{"compound": "otherwise H-covered Si(001)-2×1", "system": "reaction Al(CH3)3(g) → Al(CH3)2* + CH3* (dissociative adsorption) at the two atoms of one dimer (bare Si and bare Si), 2.36 nm² cell", "method": "r2SCAN+rVV10", "change in the cell's outward dipole (with the products adsorbed, from the surface before the step) [e Å]": 0.32}